First-principles data

| Crystal | Space group | Functional | Remark | N(E) within ~0.2 eV of EF [states/eV per atom] |
|---|---|---|---|---|
| cubic CeLaRu4 | F-43m | PBEsol | doubtful | 0.987 |